gas-phase ion-pair formation e⁻ + S(OMe)2 → S(OMe)⁻ + OCH3⁺ (rearranged) + e⁻ by PBE0-D3(BJ)//ωB97X-D3(BJ) (remark: not checked against measurements) → E_th (thermochemical, 0 K) 8.37 eV
the gas-phase dissociative ionization e⁻ + SiCl2 → SiCl + Cl⁺ + 2 e⁻ by PBE0-D3(BJ)//ωB97X-D3(BJ) (remark: not checked against measurements) → E_th (thermochemical, 0 K) 17.38 eV
gas-phase ion-pair formation e⁻ + GaCl2(OSiMe3) → GaCl(OSiMe3)⁺ (rearranged) + Cl⁻ + e⁻ by r2SCAN-D4//ωB97X-D3(BJ) (remark: not checked against measurements) → E_th (thermochemical, 0 K) 6.68 eV
electron-induced dipolar dissociation of gaseous MnCl(CO) into Cl⁻ and Mn(CO)⁺ by ωB97M-V//ωB97X-D3(BJ) (remark: not checked against measurements) → E_th (thermochemical, 0 K) 7.46 eV